Simulation summary

1. orthorhombic Ba$_{2}$SeS$_{2}$ [Cmc2$_{1}$]: r2SCAN+D4 (remark: doubtful) hole effective mass m$_{h}$* harmonically averaged over directions 0.681 m_0
2. cubic HfTiZn$_{2}$ [Fm$\bar{3}$m]: WC cell volume per atom 16.1 A^3/atom
3. Co3N [P6322]: HSE12s net spin moment 1.51 μB/atom
4. trigonal RbCdSbF$_{6}$ [P312]: HSE06+BSE ground-state direct-exciton binding energy 1.763 eV, lowest bright exciton energy 3.321 eV, refractive index at λ = 589 nm from the Bethe–Salpeter equation 1.786
5. rutile MoO$_{2}$: PBEsol (remark: doubtful) maximum site-projected spin moment 1.194 μ_B
6. CsKNa2Te2 [P4mm], +1.2% biaxial strain in the (110) plane: PET-OMat-S (machine-learned potential) lowest ω$_{opt}$(Γ) (< 0 if imaginary) 45.87 cm⁻¹
7. orthorhombic CuInSb [Fmmm]: MACE-MPA-0 (machine-learned potential) bulk modulus B 62 GPa
8. tetragonal LaNiAs [I4$_{1}$md], lattice fixed to that of LaPtAs: SevenNet-0 (machine-learned potential) (remark: without LO-TO splitting) top zone-centre optical mode 159 cm⁻¹